1. hydroxylated anatase TiO2(001), with 4.7 terminal OH per nm², S atom (in C2H5S; bonded to C, and to Ti of the surface; accepting an H bond from O) of the adsorbed product of the step OH* + EtSH → SEt* + H2O, coverage 0.78 per nm²: r²SCAN ΔSCF on r²SCAN+rVV10 geometries (remark: its lab check passed, but had no case like this; the real surface's full reconstruction is left out; the product may have lower forms) sulfur 2p3/2 ionisation energy referred to the adsorbate-free surface's vacuum level after calibration against a single measured line 167.06 eV